Computed values

- hexagonal Co (cobalt) (space group P6₃/mmc, hexagonal), cleavage along a (0001) plane doped with Pt at Co sites, 4.78 Pt per nm² or 1 per 4 primitive cells of the plane, neutral cell, cut between atomic planes 1.98 Å apart: RPBE on rescaled PBEsol geometries (remark: not checked against measurements) change in rigid work of separation per Pt atom relative to the pure crystal -0.50 eV, peak tensile stress in unrelaxed cleavage, approximated by the stress at PBEsol's peak-stress opening 27.3 GPa, relative change in maximum cleavage stress compared with the pristine crystal, estimated at the PBEsol peak-stress separation -5.7 %